crystal; case; functional; isotropic ⁹Be HFCC a_iso [MHz]; ⁹Be anisotropic hyperfine parameter b (A∥ = a + 2b) [MHz]; e²qQ/h (⁹Be) [MHz]; spin density integrated over the atom's Voronoi cell [electrons]
diamond (C); Be(C)–As(C) center, charge 0, spin 1/2, about C3v symmetry, nucleus: Be with 3 C at 1.62 Å and 1 As at 1.89 Å, part of the defect, 1.89 Å from the atom with the most spin; DD-PBE0 on HSE06 geometries; -53.0; -1.45; 2.17; 0.128